First-principles data

| crystal | case | functional | remark | result |
|---|---|---|---|---|
| Si2N• center near the Si2N2O/Si(001) interface | 4.7 Å into the amorphous Si2N2O from interface 2, total charge 0, reaction: N-H + H′2 → N-H′ + HH′ | HISS | one path at one site in one model; not checked against measurements | energy of the reaction's starting structure, taking the isolated uncharged passivated site plus H2 in vacuum as zero 0.81 eV; energy of the transition state with respect to a lone neutral passivated site and a free H2 molecule 3.77 eV; relative energy of the final state (zero = neutral passivated site alone + H2 gas) 0.81 eV |
| amorphous 3:1:2 indium-gallium-zinc oxide | O atom (bonded to 2 In and 1 Zn; 3.65 Å from the defect) at interstitial H (charge +1; as a hydroxyl; nearest metals In at 2.6 Å, In at 2.6 Å, In at 2.7 Å, In at 3.1 Å and In at 3.3 Å) | LAK on r²SCAN geometries | such values missed their lab check; a learned potential made the glass | ¹⁷O quadrupole coupling C_Q (eQV_zz/h) 4.16 MHz |
| monoclinic (P21/c) Hf0.5Zr0.5O2 with La on 3.12% of the cation sites and Ta on 3.12% of the cation sites | stress-free, one quasi-random Hf15Zr15LaTaO64 cell | HSE06 on r²SCAN+rVV10 geometries | not checked against measurements | relative energy (polar Pca2_1 phase = 0) -54.2 meV per formula unit |
| the reaction CH3C(O)O* → CH2C(O)O* + H* on Mo(111) | - | optB88-vdW//rev-vdW-DF2 | not checked against measurements | Δ_rE for separately adsorbed species -0.30 eV |
| Cu(111) with adsorbed CF2C(O)CHC(CF3)(O)O | - | optB88-vdW//rev-vdW-DF2 | the same calculation in rev-vdW-DF2 missed its lab check | reaction energy of formation from gaseous H2O, CH4, HF and H2 10.35 eV |
| monolayer MoSe2 on a polar monolayer of α-In2Se3-type In2S3 | 2×2 on √3×√3 cells, rotated by 30°, the polar layer strained to fit, the polar layer's dipole away from MoSe2, which lies on its sixfold side | rev-vdW-DF2 with spin-orbit coupling | not checked against measurements; rough, as the gap is nearly or fully closed | E_v of MoSe2 (vacuum level below the polar layer set to zero) -4.350 eV; conduction band offset of MoSe2 relative to the polar layer 1.422 eV; MoSe2 CB edge vs. vacuum below the polar layer -2.928 eV |
| elementary step CH3CHCH2* + * → CH3CHCH* + H* on C54-TiSi2(111) with Si termination | - | RPBE//rev-vdW-DF2 | not checked against measurements | Δ_rE for separately adsorbed species 0.12 eV |
| amorphous oxide of In and Zn in the atomic ratio 1:1 | O atom (bonded to 2 In and 2 Zn at 2.01 to 2.21 Å), defect-free, quenched sample 4 | r²SCAN with semicore states | such values missed their lab check; a learned potential made the glass | ¹⁷O quadrupole coupling C_Q (eQV_zz/h) -1.07 MHz |
| amorphous SiO2 with a methylated surface, used as a model of SiOCH, having 2.8 Si-CH3 and 1.4 OH per square nanometer | reaction O-H* + Ir(acac)3 → O-Ir(acac)2* + Hacac (Ir(acac)3 = tris(acetylacetonato)iridium) at a full inhibitor layer of (dimethylamino)trimethylsilane (bound by SiMe3(NMe2) + H* → SiC3H9* + C2H7N; 0.7 per nm²), 1.45 nm² cell, gas at 10 Pa | transition-state theory on r²SCAN+rVV10 | not checked against measurements; crowded by its periodic images; one patch of a glass that a learned potential made; the product can fall back, so it assumes a further step that takes 1 s; the slab may have a lower form; with estimated vibrations | log10 of the site-normalised net rate (s⁻¹) at 150 °C, parallel reactions not considered -26.3; log10 of the site-normalised net rate (s⁻¹) at 250 °C, parallel reactions not considered -22.5; log10 of the site-normalised net rate (s⁻¹) at 350 °C, parallel reactions not considered -18.9 |
| amorphous 2:1:2 indium-gallium-zinc oxide | Zn atom (neighbours O at 1.88, 1.92, 2.02 and 2.08 Å; H at 1.74 Å; nearest metal Zn at 2.71 Å; 1.74 Å from the defect) at interstitial H (charge 0; as H on metal; nearest metals Zn at 1.7 Å, Zn at 2.0 Å, In at 3.1 Å, Ga at 3.1 Å and Zn at 3.3 Å) | HSE06 on r²SCAN geometries | a learned potential made the glass; the structure isn't a minimum in HSE06; the isotropic part lacks core polarization; this form is never the stable one in HSE06 | Fermi contact term a_iso for ⁶⁷Zn -56.8 MHz; principal ⁶⁷Zn hyperfine coupling constant of smallest magnitude -44.9 MHz; intermediate-magnitude ⁶⁷Zn A-tensor principal component -50.5 MHz; principal ⁶⁷Zn hyperfine coupling constant of largest magnitude -75.0 MHz |
| electron-induced dipolar dissociation of gaseous MoO2S into O⁻ and MoOS⁺ | - | CCSD(T)//ωB97X-D3(BJ) | not checked against measurements; some of this molecule's thresholds have a large triples correction; spin-contaminated | 0 K thermochemical threshold energy 12.74 eV |
| gas-phase dissociative electron attachment e⁻ + SiH2(nPr) → SiH2 + nPr⁻ | - | ωB97M-V//ωB97X-D3(BJ) | not checked against measurements | 0 K thermochemical threshold energy 2.57 eV |
| bare TiN(100) slab | reaction BuCHCH2 → C6H11* + H* (by C-H scission, with the H going to the surface's N; BuCHCH2 = 1-hexene), 1.16 nm² cell | r²SCAN+rVV10 | this method missed its lab check on barriers | transition-state energy relative to the separated reactants 0.28 eV |
| the reaction COOH* → CO2* + H* on Si-terminated IrSi(011) (axes b < a < c) | - | harmonic transition-state theory on optB88-vdW//rev-vdW-DF2 | the same calculation in rev-vdW-DF2 missed its lab check on barriers | 200 °C forward rate constant, log10(k/s⁻¹) 6.5; 300 °C forward rate constant, log10(k/s⁻¹) 7.6; 400 °C forward rate constant, log10(k/s⁻¹) 8.4; log10(k_rev/s⁻¹) at 300 °C, per site at unit coverages 5.1 |
| wurtzite GaN doped with 4.17% Er on the cation sites | stress-free, one quasi-random Ga46Er2N48 cell, single domain | DFT-PBEsol | not checked against measurements | stiffness tensor element c11 325 GPa; stiffness tensor element c12 127 GPa; stiffness tensor element c13 99 GPa; stiffness tensor element c33 350 GPa; stiffness tensor element c44 86 GPa |
| interstitial H near the interface of amorphous ZrO2 on amorphous Al2O3 | 1.7 Å into the amorphous Al2O3 from interface 1, bonded to 1 O at charge +1, bonded to 1 Al at charge -1 | DFT-HSE06 | one site in one model | spin-only total magnetic moment of the supercell, charge state +1 0.00 μ_B; H–O bond length, the shortest bond of the H atom, in charge state +1 0.981 Å; partial charge of the hydrogen atom from intrinsic atomic orbitals, charge state +1 0.38 e |